MoP (P-6m2), interstitial N, under 1 bar of N2, if no compound forms by r²SCAN (remark: not checked against measurements) → common logarithm of the equilibrium N-to-host atom ratio in solid solution at 100 °C -38.7, common logarithm of the equilibrium N-to-host atom ratio in solid solution at 400 °C -23.6, common logarithm of the equilibrium N-to-host atom ratio in solid solution at 800 °C -16.5
Ta2C (P-3m1, #164), point defect N_{i}, p(NH3) = p(H2) = 1 bar, assuming no compound formation by r²SCAN (remark: not checked against measurements; beyond the dilute limit, so only a formal value) → common logarithm of the equilibrium N-to-host atom ratio in solid solution at 100 °C 7.4, common logarithm of the equilibrium N-to-host atom ratio in solid solution at 400 °C 4.4, common logarithm of the equilibrium N-to-host atom ratio in solid solution at 800 °C 3.2